First-principles data

Ta3OsB3 in #63, spin-unpolarized | r²SCAN | formation energy per atom: -0.71 eV atom⁻¹